Calculated properties

At the r2SCAN+U level, Li2CdNiF6 (R3) shows an on-site magnetic moment m_Ni of 1.75 Bohr magnetons.
At the r2SCAN level, Li2PaNpO6 (R-3) shows an on-site magnetic moment m_Np of 1.83 Bohr magnetons and an on-site magnetic moment m_O of -0.03 Bohr magnetons.